Formula & Case & Method & Remark & Result \\
\hline
amorphous indium gallium oxide with an atomic In:Ga ratio of 3:1 & In atom (bonded to 6 O; 3.23 Å from the defect) at an O vacancy holding two H (charge 0; as two H on metals; the missing O was bonded to 4 In; nearest metals In at 2.2 Å, In at 2.2 Å, In at 2.2 Å, In at 2.4 Å and In at 3.7 Å) & LAK on r2SCAN geometries & such values missed their lab check, which had only other elements; a learned potential made the glass & C_Q (e²qQ/h) of ¹¹⁵In -191 MHz \\
As vacancy–S complex in the interface region of Al$_2$O$_3$ on the As-terminated (001) surface of In$_{0.5}$Ga$_{0.5}$As & 1.1 Å beneath the top (001) surface of In$_{0.5}$Ga$_{0.5}$As, As-terminated, in contact with Al$_2$O$_3$, interface 1 & HSE & one site in one model; one charge is only metastable; includes a wider rearrangement of the stack; its depth differs with its charge; this method missed its lab check & ε(+1/-1) − E$_{VBM}$, In$_{0.5}$Ga$_{0.5}$As 1.11 eV \\
surface-bound CHCHN on aluminum-terminated NiAl(100) & - & r2SCAN+rVV10//rev-vdW-DF2 & the same calculation in rev-vdW-DF2 missed its lab check & formation energy (gas-phase references: CH$_4$, NH$_3$, H$_2$) 1.20 eV \\
amorphous phase of In-Ga-Zn-O with 1:2:1 cation stoichiometry & Zn atom (bonded to 4 O; 3.43 Å from the defect) at interstitial H (charge +1; as a hydroxyl; nearest metals Zn at 2.3 Å, In at 2.4 Å, Ga at 2.6 Å, In at 2.6 Å and Ga at 2.8 Å) & LAK on r2SCAN geometries & such values missed their lab check; a learned potential made the glass & nuclear quadrupole coupling constant C_Q of ⁶⁷Zn 24.4 MHz \\
amorphous indium zinc oxide with an atomic In:Zn ratio of 1:2 & Zn atom (bonded to 4 O; to 5 O without the defect; 3.59 Å from the defect) at an O vacancy (charge +2; the missing O was bonded to 2 In and 2 Zn; nearest metals In at 2.4 Å, In at 2.4 Å, Zn at 2.5 Å, Zn at 2.5 Å and Zn at 2.8 Å) & r²SCAN & not checked against measurements; a learned potential made the glass; includes a lasting rearrangement of the glass; without the cell's charged background, about 0.2 eV higher per unit of positive charge; with the core hole its sign may differ & Zn 1s binding energy shift in the initial-state approximation, relative to the Zn mean in the pristine film -0.50 eV; ΔE$_B$(Zn 1s, initial state) with respect to the same site in the defect-free cell 0.10 eV \\
baddeleyite-type HfO$_2$ & Fe$_{i}$, total magnetic moment 2 μB for q = 0 and 1 μB for q = -1 & DD-r2SCAN & a lower electronic state was found; the host also self-traps holes; such values missed their lab check & vertical emission energy for radiative capture of a hole by the defect in charge state -1 4.92 eV \\
the reaction SiH2Cl2* → SiHCl2* + H* on Co/Si-terminated CoSi(100) precovered with 0.6 iPr-dad per nm² & 1.56 nm² cell, iPr-dad: 1,4-diisopropyl-1,4-diazabutadiene & RPBE//rev-vdW-DF2 & the clean surface's value is doubtful; the clean surface's cell may differ in width & E$_{TS}$(covered) − E$_{TS}$(clean), both relative to the gas phase -0.07 eV \\
reaction in which aqueous acid, as H$_3$O⁺, hydrolyzes the Hf–N bond of a Hf(OH)$_3$-NH$_2$ cluster mimicking an oxidized hafnium nitride surface & hydrolytic pathway, 1 M etchant, 3 added explicit waters & ωB97M-V/C-PCM//B3LYP-D4 & this method missed its lab check; includes the metal's uptake of water; the metal may hold too few waters & ΔG$_{RC}$ relative to isolated reactants (T = 25 °C) -158.1 kJ mol⁻¹; free energy change from the separate reactants to the Hf-N bond-breaking transition state at 25 °C -108.8 kJ mol⁻¹; free energy of the product complex with respect to the isolated reactants at 25 °C -175.4 kJ mol⁻¹ \\